Calculated properties

Compound; Symmetry; System; Theory; Cell volume per atom [Å³ per atom]
SrAuCuGe2; I-4m2, No. 119; +0.75% (001) biaxial strain; PET-OMat-S (machine-learned potential); 20.7